DFT results

| Compound | Symmetry | Case | Method | Result |
|---|---|---|---|---|
| SrEuCo<sub>4</sub>P<sub>4</sub> | P4/mmm | - | r²SCAN | G-modulus 49 GPa; modulus of elasticity in tension 125 GPa |
| RbNaPtSe<sub>2</sub> | Cmc2<sub>1</sub> | - | r²SCAN+rVV10 | G-modulus 17 GPa; modulus of elasticity in tension 44 GPa |
| Ag2AuIn5Bi | I-4m2 | - | r²SCAN | G-modulus 12 GPa; modulus of elasticity in tension 33 GPa |
| KCd4Sb3 | R-3m | - | r²SCAN+rVV10 | G-modulus 16 GPa; modulus of elasticity in tension 41 GPa |
| TiHg | P4/mmm | - | r²SCAN | G-modulus 54 GPa; modulus of elasticity in tension 139 GPa |
| ScVAl<sub>4</sub> | F-43m | spin polarization neglected | r²SCAN | G-modulus 93 GPa; modulus of elasticity in tension 218 GPa |
| AlBO<sub>3</sub> | C2/c | - | r²SCAN | G-modulus 190.6 GPa |
| YbThB4C4 | P4/m | - | r²SCAN | G-modulus 122 GPa; modulus of elasticity in tension 299 GPa |
| Ru<sub>5</sub>Si<sub>3</sub> | Pbam | - | r²SCAN | G-modulus 121.6 GPa; modulus of elasticity in tension 317 GPa |
| PtAu<sub>7</sub>In<sub>2</sub> | C2/m | spin polarization neglected | r²SCAN | G-modulus 23 GPa; modulus of elasticity in tension 65 GPa |
| HfPdSb | Pnma | - | r²SCAN | G-modulus 24 GPa; modulus of elasticity in tension 69 GPa |
| WCuB | Cmcm | - | GGA-PBE | G-modulus 115 GPa; modulus of elasticity in tension 296 GPa |
| LuNi<sub>2</sub>B<sub>2</sub> | I4/mmm | spin polarization neglected | r²SCAN | G-modulus 103 GPa; modulus of elasticity in tension 263 GPa |
| ZrBe<sub>2</sub> | P6/mmm | - | r²SCAN | G-modulus 100 GPa; modulus of elasticity in tension 237 GPa |
| EuOs2P2 | I4/mmm | - | r²SCAN | G-modulus 60 GPa; modulus of elasticity in tension 149 GPa |
| AgCuSe | Pnma | - | r²SCAN+rVV10 | G-modulus 17 GPa; modulus of elasticity in tension 46 GPa |
| Ta2Co2In | P4/mbm | - | r²SCAN | G-modulus 95 GPa; modulus of elasticity in tension 244 GPa |
| KAgO<sub>2</sub> | P2<sub>1</sub>/c | - | r²SCAN+rVV10 | G-modulus 30 GPa; modulus of elasticity in tension 80 GPa |
| Na<sub>2</sub>LiSb | P4/nmm | - | r²SCAN+rVV10 | G-modulus 19 GPa; modulus of elasticity in tension 46 GPa |
| Rb<sub>2</sub>O | P-3m1 | - | r²SCAN+rVV10 | G-modulus 5.1 GPa; modulus of elasticity in tension 13.2 GPa |
| CsCl-type CuBe | - | - | GGA-PBE | G-modulus 72 GPa; modulus of elasticity in tension 186 GPa |
| ZrTi<sub>2</sub>Be<sub>2</sub>B<sub>2</sub> | Cmmm | - | r²SCAN | G-modulus 125 GPa; modulus of elasticity in tension 296 GPa |
| florenskyite (TiFeP) | - | - | r²SCAN | G-modulus 124 GPa; modulus of elasticity in tension 304 GPa |
| Pa<sub>2</sub>AsSe | R-3m | - | r²SCAN | G-modulus 33 GPa; modulus of elasticity in tension 90 GPa |